Computed values

formula & case & method & remark & QCC C_Q for In-115 [MHz] \\
\hline
amorphous InGaZnO$_{4}$ cooled from the melt at 3 K/ps & In atom (bonded to 4 O at 2.01 to 2.12 Å), pristine, quenched model 2 & r²SCAN with semicore states & such values missed their lab check, which had only other elements; a learned potential made the glass & -326 \\